r2SCAN+rVV10 run on orthorhombic RbK2Te3 (space group Cmcm) finished: n(Te 5p) per atom summed over filled states = 4.8, occupied Te 5p band center relative to the Fermi level = -1.69 eV
r2SCAN shifted to the HSE06 gap run on trigonal BaTbPuO6 (space group P-31c) finished: refractive index at 589 nm (E ⊥ c) = 2.18, refractive index nc at 589 nm = 2.01